Simulation summary

Y_Pb in B1 PbS was studied in r2SCAN+rVV10, where its QTAIM charge of the Y atom with the defect in the +1 charge state equals 2.02 e. Within r2SCAN, Y_Ga in ordered Ga0.25Al0.75P [#215] (alloy with ordered site occupancies) is found to have a QTAIM charge of the Y atom with the defect in the 0 charge state of 1.86 e. Y_Cd in ordered Mg0.75Cd0.25Te [#215] (alloy with ordered site occupancies) was studied in r2SCAN+rVV10, where its QTAIM charge of the Y atom with the defect in the +1 charge state equals 1.87 e.